Calculated properties

PET-MAD-S 1.6+D3(BJ) (machine-learned potential) predicts that ZnCd4Mg2Se7 (space group R3m, no. 160) (remark: without LO-TO splitting) has a maximum zone-center phonon frequency (no LO-TO splitting) of 331 cm-1.
DFT (LDA) gives Sc2LiNaSe4 (space group I-4, no. 82) a cell volume per atom of 26.9 Å³/atom.
PET-OMAD-S (machine-learned potential) predicts that Al2BeSiN4 (space group I-42m, no. 121) has a cell volume per atom of 9.4 Å³/atom.
HSE12s gives PbAlMn2 (space group I4mm, no. 107) a cell volume per atom of 16.8 Å³/atom.
DFT-PBEsol predicts that cesium azide (CsN3) (space group R-3m, no. 166) has a ΔHf of -0.24 eV per atom. In the lab, CsN3 (tetragonal, I4/mcm) shows a formation enthalpy of -20 kJ/mol.
PET-OMat-S (machine-learned potential) gives MoW3 (space group Immm) (+2% biaxial strain in the (010) plane, other dimensions held) a strain energy Es of 24.54 meV per atom and an average of the two in-plane principal stresses (tension taken as positive) of 11.71 GPa.
SCAN+rVV10 gives Te2AsPSe (space group C2/m, no. 12) a ΔHf of 0.06 eV per atom.
DFT-r2SCAN gives Ta3TiSi2 (space group Fmm2, no. 42) (ε_biax = +1.5% in the (001) plane) a DOS within ~0.2 eV of EF of 0.575 states/eV per atom, a strain energy Es of 9.190 meV per atom and an average of the two in-plane principal stresses (tension taken as positive) of 5.985 GPa.
r2SCAN+D3(BJ)-ATM predicts that Ca3SrTe3S (space group Amm2, no. 38) has a reciprocal of the direction-averaged inverse hole effective mass of 0.419 mₑ, an ω_max(Γ) of the simulation cell of 240.6 cm-1 and an enthalpy of mixing ΔH_mix from the Cmmm end members SrCa3S4 and SrCa3Te4 of 43.53 meV per atom.
DFT-PBEsol gives AuCuAl2Se4 (space group I-4) an elastic Debye temperature θD of 230.0 K.
DD-r2SCANH gives LiNbO3-type magnesium titanate (uniaxially strained by +2% along [11-20], zero transverse strain) a calculated bandgap of 5.80 eV. Experiment gives unstrained MgTiO3 (R-3) a band gap of 3.7 eV (298 K).
DFT-r2SCAN gives Ti6InSn (space group Pm-3) a cell volume per atom of 17.9 Å³/atom.